Simulation summary

AlGe2As (Pmn21) by r2SCAN+rVV10 -> volume per atom 23 Å3/atom